Within EV93, Cu4ZnAl (space group C2/m) is found to have a calculated E_g of 0.00 eV.

Within HSE06, Au3Pt5Ti (space group Imm2) is found to have a calculated E_g of 0.00 eV.

NiIrBaSi2(1 0 0) surface (space group I-4m2) (6.0-Å-thick slab) was studied in HSE06, where its calculated E_g equals 0.00 eV.

La2GeI2 (space group P-3m1) was studied in PBEsol+D3, where its calculated E_g equals 0.24 eV.